DFT results

Y3Tc [Pnma, #62]
functional: r²SCAN
magnetic moment per atom: 0.00 μB per atom

LiScB2C2 [Cmc21]
functional: r²SCAN
magnetic moment per atom: 0.00 μB per atom

LaCd3 [Cmcm, #63]
functional: r²SCAN
magnetic moment per atom: 0.00 μB per atom

UW4C4 [P4/m, #83]
functional: r²SCAN
remark: the magnetic order is undecided
magnetic moment per atom: 0.01 μB per atom

chalcopyrite AgGaTe2
functional: HSE06
magnetic moment per atom: 0.00 μB per atom

ordered ScCrSe1.5S1.5 [R3, #146]
functional: r²SCAN+rVV10
magnetic moment per atom: 0.60 μB per atom

RbIBr2 [I4/mcm, #140]
functional: r²SCAN+rVV10
magnetic moment per atom: 0.00 μB per atom

Be2PH2Cl3 [C2, #5]
functional: r²SCAN
magnetic moment per atom: 0.00 μB per atom

TeO2 [I41/a, #88]
functional: r²SCAN+rVV10
magnetic moment per atom: 0.00 μB per atom

InCr3Se6 [R-3, #148]
functional: r²SCAN
magnetic moment per atom: 0.90 μB per atom

ThCN [C2/m, #12]
functional: r²SCAN+rVV10
magnetic moment per atom: 0.00 μB per atom

Na2LiRhH6 [P-3m1, #164]
functional: r²SCAN+rVV10
magnetic moment per atom: 0.00 μB per atom